hexagonal close-packed Mg, pressure: 0.5 GPa by LDA => average vF 10.74 10⁵ m/s